First-principles data

With r²SCAN, we obtain for orthorhombic Li2BiNbO6 (Amm2) (remark: doubtful) a mean electron mass of 0.71 electron masses. Calculations on NaSbOSe (R3m) with WC yield a mean electron mass of 0.30 electron masses. With r²SCAN, we obtain for trigonal ordered Ge0.5Si0.5N (P3m1) a mean electron mass of 0.51 electron masses. With rev-vdW-DF2, we obtain for tetragonal ordered Mg0.5Zn0.5F2 (I41/amd) (at 7.5 GPa) a mean electron mass of 0.46 electron masses.